Calculated properties

crystal & space group & case & theory & remark & average Fermi velocity [×10⁵ m/s] \\
\hline
MgCu4In & F-43m & r2SCAN structure & hybrid DFT (HSE06) & - & 10.2 \\
Ni3Ti-type TiPd3 & - & structure optimized with r2SCAN & r2SCAN with spin–orbit coupling & - & 4.19 \\
YZn12 & I4/mmm & structure optimized with r2SCAN & DFT (PBEsol) & - & 10.5 \\
W2N & I4_1/amd & structure optimized with r2SCAN & hybrid DFT (HSE06) & the lattice has imaginary phonons at 295 K in one or more functionals & 6.44 \\